Formula & Space group & System & Theory & Remark & Result & experiment \\
\hline
MoTa$_2$Si$_2$C$_5$ & P3m1 & - & r²SCAN+SOC & - & electronic DOS in a window of about ±0.4 eV centered on the Fermi energy 0.405 states/eV per atom & - \\
Bi$_2$Se$_3$ & R$\bar{3}$c & - & r2SCAN & - & computed largest E$_g$ near the Fermi energy 0.908 eV; computed E$_{LUMO}$ − E$_{HOMO}$ 0.908 eV & Bi2Se3 (tetradymite type, R-3m): band gap = 0.28 eV \\
Ni$_3$Co$_3$Cr$_2$ & Pmmm & manganese replacing nickel (next to 6 Co, 4 Cr and 2 Ni), 1 in 12 & r2SCAN & - & maximum site-projected spin moment 3.000 Bohr magnetons & - \\
Sc2AgGa & Fm-3m & - & rMS-RPBEl & - & electronic DOS in a window of about ±0.4 eV centered on the Fermi energy 0.712 states/eV per atom & - \\
rhombohedral As$_2$Te$_3$ & - & calcium replacing tellurium (6-fold site), 1 in 21 & LDA & doubtful: it includes the strain energy of another functional's geometry & substitutional energy -0.07 eV & - \\
WMoGeSi3 & P4/mmm & neutral Si vacancy (next to 1 Mo, 5 Si and 4 W), 48-atom cell & r²SCAN+SOC & - & electronic DOS in a window of about ±0.4 eV centered on the Fermi energy 0.249 states/eV per atom & - \\
Ta$_4$Sc$_2$LuYO$_{16}$ & C2 & - & rSCAN & doubtful: it includes the strain energy of another functional's geometry & enthalpy of formation -3.53 eV per atom & - \\
ordered Sc$_{0.5}$Al$_{0.25}$In$_{0.25}$N & Pm & - & r2SCAN & - & isotropic aggregate V$_S$ 3.537 km s⁻¹; Debye characteristic temperature from elastic data 495.2 K & - \\
ZrY$_2$CaP$_4$ & P2/m & neutral yttrium vacancy (site 2 of 2), 32-atom cell & HSE06 & - & electronic DOS in a window of about ±0.4 eV centered on the Fermi energy 0.301 states/eV per atom & - \\
NbRh2Al & P4/mmm & neutral Rh-on-Al antisite, 32-atom cell, from the pure elements & r²SCAN+SOC & - & energy of formation 3.53 eV & - \\
Cu$_3$AuPd$_4$ & P4/mmm & zinc replacing copper (site 2 of 3), 1 in 12 & PBEsol & - & a 3.879 Å; length of lattice vector c 7.321 Å; mean distance between the dopant and its 12 nearest neighbours 2.653 Å; atomic volume change ΔΩ/Ω$_0$ 0.281 % & - \\
NbSi$_4$C$_5$ & I$\bar{4}$m2 & neutral silicon-on-niobium antisite, 50-atom cell, from the pure elements & r2SCAN & doubtful: the cells may differ in a second way, such as a distortion that only some of them made, so their differences needn't come from the stated change & energy of formation -1.70 eV & - \\
TiV5Pt2 & P-4m2 & - & PBEsol & - & electronic DOS in a window of about ±0.4 eV centered on the Fermi energy 1.097 states/eV per atom; Hill shear modulus 108.3 GPa; aggregate Young's modulus Y (VRH) 280.6 GPa; Γ-point frequency of the computational cell's topmost phonon branch 357.0 cm^-1; excess enthalpy over a mechanical mixture of Pm$\bar{3}$n Ti$_3$Pt and Pm$\bar{3}$n V$_3$Pt -9.126 meV atom⁻¹; ν$_{VRH}$ 0.295 & - \\
GaPdCaSr & C2 & indium replacing gallium, 1 in 7 & r2SCAN & - & electronic DOS in a window of about ±0.4 eV centered on the Fermi energy 0.589 states/eV per atom & - \\
ordered Mg$_{0.75}$Zn$_{0.25}$O & P4/nmm & (100) facet, 6.0 Å film & HSE06 & - & average distance from each atom to its closest neighbor 1.994 Å; film thickness t from the outermost nuclear positions 4.588 Å; minimum distance between any two atoms 1.962 Å & - \\
Co$_4$FeMn$_5$ & P4/mmm & - & PBEsol & - & computed electronic band gap 0.00 eV & - \\
ordered AlP$_{0.5}$Sb$_{0.5}$ & R3m & (11$\bar{2}$0) facet, 6.2 Å film & HSEsol & - & E$_{vac}$ − E$_{VBM}$ 5.50 eV & - \\
NiLa$_2$S & Cmcm & (001) facet, 4.1 Å film & PBEsol+DMFT & - & largest screened d-shell local moment in the paramagnetic phase 0.045 Bohr magnetons; largest instantaneous d-electron local moment 1.024 Bohr magnetons; m*/m$_{band}$ 1.092 & - \\
Bi$_2$S$_3$O$_{12}$ & C2/c & silver replacing bismuth, 1 in 4 & HSE06 & - & computed largest E$_g$ near the Fermi energy 4.334 eV; computed E$_{LUMO}$ − E$_{HOMO}$ 0.850 eV & - \\
MnAg$_2$GeS$_4$ & I$\bar{4}$ & neutral interstitial copper atom, 32-atom cell & r2SCAN & doubtful & cell spin magnetic moment 0.333 Bohr magnetons; maximum site-projected spin moment 4.259 Bohr magnetons & - \\
Bi$_3$SeS$_3$ & P2$_1$/m & (010) facet, 3.8 Å film & HSE06 & - & computed electronic band gap 0.00 eV & - \\
SiSSe & P21/c & sheet, 1 layer & vdW-DF-cx & - & E$_{vac}$ − E$_{VBM}$ 6.28 eV & - \\
ordered Sn$_{0.4}$Ge$_{0.6}$S$_{0.2}$Te$_{0.8}$ & Cm & - & PBEsol & - & electron effective mass m* 0.25 m_e & - \\
SnBaO$_2$ & Pmmn & - & HSE06 & - & computed electronic band gap 2.16 eV & - \\